{"compound": "La3Rh4Ga4", "space_group": "C2/m", "method": "r2SCAN", "formation energy [eV/atom]": -0.8}
{"compound": "tetragonal BaLaMg2Co", "space_group": "P4/mmm, No. 123", "method": "r2SCAN", "formation energy [eV/atom]": 0.0}
{"compound": "CrSnS2", "space_group": "P21/m", "method": "r2SCAN+rVV10", "formation energy [eV/atom]": -0.8}
{"compound": "tetragonal Ag4Te", "space_group": "I4/m, No. 87", "method": "r2SCAN", "formation energy [eV/atom]": 0.0}
{"compound": "HfTi2Ni3PdAs4", "space_group": "Pm", "method": "r2SCAN", "formation energy [eV/atom]": -0.8}
{"compound": "monoclinic tricobalt tetrasulfide", "space_group": "C2/m, No. 12", "method": "r2SCAN", "formation energy [eV/atom]": -0.5, "measured": "Co3S4 (Fd-3m): formation enthalpy = -359.2 kJ/mol (298 K)"}
{"compound": "Sr2ZnSbAs", "space_group": "Cmc21", "method": "r2SCAN+rVV10", "formation energy [eV/atom]": -1.1}
{"compound": "monoclinic Pu2OCl3", "space_group": "C2/m, No. 12", "method": "r2SCAN", "formation energy [eV/atom]": -2.7}